First-principles data

1. BH3 adsorbed on fluorinated α-Al2O3(0001), with 15.3 bridging F per nm², coverage 0.73 per nm², intact: HSE06-D3//r2SCAN+rVV10 (remark: not checked against measurements) adsorption energy (against half a free B2H6 molecule) 0.88 eV